DFT results

* Al3PAs2 in I-4m2: WC orientationally averaged effective hole mass (harmonic average) 0.268 m0
* RbAuS2 in Pmmm: MGGAC orientationally averaged effective hole mass (harmonic average) 0.881 m0
* Rb2Ag2TiSe4 in C222: rMS-RPBEl orientationally averaged effective hole mass (harmonic average) 0.698 m0
* NaTl4Br3I2 in C2/m: rev-vdW-DF2 orientationally averaged effective hole mass (harmonic average) 0.949 m0
* Be3CdS2Se2 in R3m: LAK orientationally averaged effective hole mass (harmonic average) 0.566 m0
* ordered LiTlS0.5Se1.5 in C2: r2SCAN+D4 orientationally averaged effective hole mass (harmonic average) 0.425 m0
* RbLi2As in R-3m: WC orientationally averaged effective hole mass (harmonic average) 0.296 m0, modulus of rigidity (Hill average) 13.32 GPa, Young's modulus E in the Hill approximation 32.52 GPa, elastic constant C11 66.19 GPa, elastic constant C12 10.15 GPa
* Pb3HgSe2Te2 in R-3m: BEEF-vdW orientationally averaged effective hole mass (harmonic average) 0.800 m0
* Rb2ZnO2 in I4/mmm: r²SCAN orientationally averaged effective hole mass (harmonic average) 2.251 m0
* BeZn3S4 in P-43m: PBEsol orientationally averaged effective hole mass (harmonic average) 0.453 m0, modulus of rigidity (Hill average) 40.21 GPa, Young's modulus E in the Hill approximation 103.9 GPa, elastic constant C11 117.4 GPa, elastic constant C12 65.86 GPa
* YCO3F in P-62m: r²SCAN (remark: doubtful) orientationally averaged effective hole mass (harmonic average) 2.081 m0
* CsHS3 in P21: BEEF-vdW (remark: doubtful) orientationally averaged effective hole mass (harmonic average) 3.478 m0